Calculated properties

F3 Li1 Mn1 [No. 161]
functional: r²SCAN+U
enthalpy of formation: -3.03 eV/atom

Cd1 Cl1 O2 Tl1 [No. 164]
functional: rev-vdW-DF2
ρ: 6.89 g/cm3
energy relative to competing phases: 66 meV per atom